Simulation summary

galena (PbS) (space group Fm-3m), uniaxial [110] strain of +1.5% / r²SCAN+rVV10 / energy relative to the unstrained cell: 1.161 meV/atom / uniaxial stress, positive in tension: 0.953 GPa
HP3-SiS2, uniaxial [100] strain of +1% / PET-OMat-S (machine-learned potential) / energy relative to the unstrained cell: 0.215 meV/atom / uniaxial stress, positive in tension: 0.300 GPa